First-principles data

crystal; symmetry; method; result
TaGa3; I4/mmm; vdW-DF-cx, for its lowest face; "surface energy γ 1.45 J m-2; work function Φ 4.52 eV"
K2TeO4; P21/c; r²SCAN+rVV10, for its lowest face; "surface energy γ 0.46 J m-2; ionisation energy (IE) for this crystal face 4.03 eV"
ordered RhIn0.75Ga0.25; P4/mmm; r²SCAN+rVV10, for its lowest face; "surface energy γ 1.56 J m-2; work function Φ 4.81 eV"
orthorhombic CaBi2Ta2O9; -; r²SCAN, for its lowest face; surface energy γ 0.84 J m-2